First-principles data

## monoclinic AsSeS (space group P2$_{1}$)
r2SCAN with spin–orbit coupling results
remark: The undoped crystal's own electrons and holes change the coefficient by 10 μV/K or more up to 10¹⁸ per cm³ at 900 K, and the second set's often at heavier doping and lower temperature too. Those values hang on the gap, and on giving electrons and holes the same relaxation time. r2SCAN usually makes a gap too narrow. HSE06 gives these bands a gap of 1.90 eV
intrinsic S(900 K) along the σ$_{max}$ axis: 256 uV/K
Seebeck coefficient α without doping (second most conductive axis, T = 900 K): -271 uV/K
Seebeck coeff. (intrinsic, 3rd most conductive direction, 900 K): -351 uV/K